Computed values

compound, system, method, remark, result
"slab model of the orthorhombic Pca21 Hf0.5Zr0.5O2 (010) surface (free-standing, 7 cation layers)", "[001] polar axis, Hf and Zr on alternating atomic planes, pristine surfaces", r2SCAN+rVV10, not checked against measurements, layer-averaged bond length for cation layer 1 (layer 1 at the face with the higher vacuum level) 2.063 Å; layer-averaged bond length for cation layer 2 (layer 1 at the face with the higher vacuum level) 2.127 Å; layer-averaged bond length for cation layer 3 (layer 1 at the face with the higher vacuum level) 2.121 Å; layer-averaged bond length for cation layer 4 (layer 1 at the face with the higher vacuum level) 2.138 Å; layer-averaged bond length for cation layer 5 (layer 1 at the face with the higher vacuum level) 2.144 Å; layer-averaged bond length for cation layer 6 (layer 1 at the face with the higher vacuum level) 2.139 Å
a free-standing (101) film of 5 cation layers cut from tetragonal (P42/nmc) ZrO2, "indexed on a 3.6 × 3.6 × 5.2 Å cell, in-plane lattice relaxed, with areas as cut, bare", r2SCAN+rVV10, not checked against measurements, ⟨d_bond⟩ in cation layer 1 from the surface (both faces averaged) 2.167 Å; ⟨d_bond⟩ in cation layer 2 from the surface (both faces averaged) 2.159 Å; ⟨d_bond⟩ in cation layer 3 from the surface (both faces averaged) 2.156 Å